Calculations on a single Al adatom on Al(111) with Cu in a quarter of its top layer with r2SCAN+rVV10 (remark: the added element's arrangement is assumed) yield a distance to the nearest Al atom (at the easiest hop's saddle) of 2.57 Å, a height above the clean surface's outermost atom (at the easiest hop's saddle) of 1.99 Å and a magnitude of its Hirshfeld spin moment (at the easiest hop's saddle) of 0.00 μB.